Calculated properties

1. ordered Sn0.4Si0.6 (Cm, No. 8): PET-OMat-S (machine-learned potential) atomic volume 25.9 Å³/atom
2. ordered W0.5Mo0.5 (Cmmm, No. 65), on the lattice of NbMo: DFT (PBEsol) electronic density of states near the Fermi level (within about 0.2 eV) 0.559 states/eV per atom, average Fermi velocity 7.198 10⁵ m/s
3. Sn2S2SeTe (P3m1, No. 156): PBE+D3(BJ) ΔEf -0.34 eV/atom
4. Ta2NbWRu4 (P4mm, No. 99): PET-MAD-S 1.6 (machine-learned potential) G_VRH 46.81 GPa, Hill-averaged Young's modulus 130.8 GPa, elastic stiffness c11 340.5 GPa, elastic stiffness c12 118.0 GPa, elastic stiffness c13 177.7 GPa, elastic stiffness c33 285.0 GPa
5. ZrTiO4 (P-4m2), at 6 GPa: DFT (PBEsol) atomic volume 10.1 Å³/atom
6. 8H-silicon carbide (P6_3mc, No. 186), +0.5% uniaxial strain along [1-100]: HSE06@PBE computed VBM–CBM gap 2.66 eV; vs measured: unstrained SiC (8H, P63mc): band gap = 2.86 eV (indirect, exciton gap)
7. In8N5As3 (Pm, No. 6): DFT (PBE) mean distance between the nitrogen site and the 4 closest atoms 2.247 Å
8. LaNiInGa (Cmmm, No. 65): MACE-MPA-0 (machine-learned potential) (remark: without LO-TO splitting) highest optical phonon frequency at Γ 205 1/cm
9. WTaS3Se (Pm, No. 6): PBE+D3(BJ) electronic density of states near the Fermi level (within about 0.4 eV) 0.420 states/eV per atom
10. ordered Sn0.5Ge0.5 (P6_3mc, No. 186): GFN1-xTB (tight binding) elastic stiffness c44 19.27 GPa, VRH Poisson's ratio 0.336, calculated Vickers hardness (empirical relation) 3.620 GPa, polycrystalline longitudinal sound velocity 4.154 km s⁻¹, polycrystalline transverse sound velocity 2.066 km s⁻¹, Debye temperature from elastic constants 226.5 K
11. CsCl-type ZrPd: DFT (r2SCAN) atomic volume 18.6 Å³/atom
12. Hf2Ti3CN4 (R3m), -3% biaxial strain in the (0001) plane: MACE-MPA-0 (machine-learned potential) atomic volume 10.2 Å³/atom
13. A15 Ta3Ge: DFT (PBEsol) atomic volume 16.7 Å³/atom
14. ordered HgS0.25Te0.75 (P-4m2, No. 115), on the lattice of Cd4STe3: DFT (PBE) mean nearest-neighbour distance 2.769 Å, mean distance between the mercury site and the 4 closest atoms 2.794 Å
15. Mo4MnFeB4 (P4/m, No. 83): DFT (LDA) net magnetization 0.34 μB per atom
16. Mn2AlAs3 (P-6m2, No. 187), at 9 GPa: DFT (PBEsol) cell parameter a 3.755 Å, c lattice constant 7.060 Å, ρ_calc 6.967 g/cm³, mean nearest-neighbour distance 2.350 Å